Calculated properties

Compound; Case; Theory; Remark; Result
amorphous SiOCN with 11% H (modelled as Si40O40N18C10H14); one Cl2 molecule, at one cell's lowest site, centred 3.14 Å from the nearest atom of the undisturbed glass, closest contact Cl to N 2.52 Å; PBE0-D3(BJ) on r2SCAN+rVV10 geometries; "not checked against measurements; the glass is a bond-switching model; for the intact gas, which may also react with the glass"; binding energy of the dissolved species in the host (free gas as zero, negative if bound) -0.58 eV
Si₄₆N₃₂C₂₆H₂₈ model of a-SiCN:H at 21 at% H; one CO2 molecule, deepest energy well in a single cell, centered 1.59 Å from the closest atom of the undisturbed matrix, with a closest contact of 1.94 Å between O and H; PBE0-D3(BJ) on r2SCAN+rVV10 geometries; "not checked against measurements; the glass is a bond-switching model; for the intact gas, which may also react with the glass"; binding energy of the dissolved species in the host (free gas as zero, negative if bound) 0.45 eV
Rh_i in amorphous SiO₂; q = -1 e, Fermi level in mid-gap, arithmetic mean over the global-minimum sites of the cells; r2SCAN+rVV10 on r2SCAN geometries; "not checked against measurements; a learned potential made the glass"; "solution energy relative to bulk Rh 5.15 eV; insertion energy relative to an isolated Rh atom -0.64 eV"
W_i in amorphous Pd₇₈Cu₆Si₁₆; initial guess: largest voids, structure relaxed, mean across sites; PBEsol on r2SCAN geometries; "not checked against measurements; a learned potential made the glass"; "solution energy relative to bulk W 0.88 eV; saddle-point energy of the lowest-barrier hop relative to bulk W 1.86 eV"